First-principles data

We ran LDA on a 2D slab of SnSSe (remark: doubtful) and found that its electron affinity is 5.16 eV.
We ran PBEsol on a (11-20)-oriented surface of L11 CoPt (5.3 Å thick film) and found that its net spin moment is 1.15 μ_B/atom.